Computed values

At the DFT-PBEsol level, delta-titanium nitride (+3% uniaxial strain along [001]) shows an electronic DOS in a window of about ±0.2 eV centered on the Fermi energy of 0.417 states/eV per atom, an average electron speed at the Fermi level of 7.083 10⁵ m/s, an elastic strain energy of 12.76 meV atom⁻¹ and a σ_uniaxial (tensile > 0) of 14.91 GPa. According to DFT-PBE, BaSrHfPbO₆ (No. 25) has a theoretical band gap of 1.44 eV. According to DFT (r2SCAN), WMo₃N₄ (No. 187) has an electronic DOS in a window of about ±0.2 eV centered on the Fermi energy of 0.327 states/eV per atom. According to PET-OMAD-S+D3(BJ) (machine-learned potential), MgCdZn₂S₄ (No. 6) has a volume of 20.7 Å3/atom. According to DFT-PBEsol, SiWO5 (I4mm) (at 10 GPa) has a lattice parameter a of 4.884 Å, a cell parameter along the c axis of 8.196 Å, a density of 4.959 g cm⁻³, a mean nearest-neighbour distance of 1.689 Å, a shortest Si nearest-neighbour distance of 1.664 Å and a largest Si–ligand distance in the first coordination shell of 1.687 Å. At the RPBE level, TiSi2O6 (C222) (at 3 GPa) shows a theoretical band gap of 4.23 eV. At the vdW-DF-C09 level, Sn₂GeSiO₈ (No. 47) shows a mh* (harmonic average over directions) of 1.624 m_e. At the PBE+U level, RbCu2FeF6 (Fm-3m) shows an enthalpy of formation of -1.72 eV/atom. At the DFT-PBEsol level, SrBi₂ (No. 63) (on the lattice of CaBi2) shows a theoretical band gap of 0.00 eV. According to DFT-PBE, Ge2Sn2S2TeSe (Pmm2) has an enthalpy of formation of -0.23 eV/atom. According to HSE03, SnSeTe (No. 186) (on the lattice of MoSeTe) has a theoretical band gap of 0.00 eV. At the DFT (r2SCAN) level, Ag₄SbAs (No. 99) (+1.5% uniaxial strain along [100]) shows an electronic DOS in a window of about ±0.2 eV centered on the Fermi energy of 0.410 states/eV per atom.